{"compound": "wurtzite-derived ZnSiN2", "method": "PBE0", "calculated max. energy gap near EF [eV]": 5.590, "calculated E_LUMO − E_HOMO [eV]": 5.590}
{"compound": "Cu2CdSiS4", "space_group": "I-42m, no. 121", "system": "Bi at the Cd position, 1 out of 5", "method": "mBEEF", "calculated max. energy gap near EF [eV]": 0.783, "calculated E_LUMO − E_HOMO [eV]": 0.783, "experimental value": "undoped Cu2CdSiS4 (wurtz-stannite, Pmn21): band gap 2.45 eV (300 K, indirect)"}